Calculations on zincblende SnGe (at 2 GPa) with DFT-HSE06 (remark: doubtful) yield a theoretical smallest direct gap of 0.283 eV. With TM, we obtain for SnGe2SiO8 (Immm) a theoretical smallest direct gap of 2.112 eV.